Computed values

Calculations on rhombohedral AlGaTe₃ (space group R32, rhombohedral) with r2SCAN+D3(BJ) yield an atomic volume of 27 Å3/atom.
Calculations on CdN6 (space group C2) (+1.2% uniaxial strain along [100]) with SevenNet-l3i5+D3(BJ) (machine-learned potential) yield an atomic volume of 14 Å3/atom.